Simulation summary

HISS predicts that N2Ti3Zn in P6_3/mmc, No. 194 has a calculated band gap of 0.00 eV.
DFT (PBEsol) gives BaBe2N2 in I4/mcm a volume of 13.2 Å³/atom.
MS-PBEl gives CNVW3 in Imm2, No. 44 a ΔEf of -0.14 eV/atom.
hybrid DFT (HSE06) gives AlAs2In3P2 in Amm2, No. 38 ([001] axis strained uniaxially by +1.5%) a lowest optical phonon frequency at Γ (imaginary shown as negative) of 48.74 cm^-1.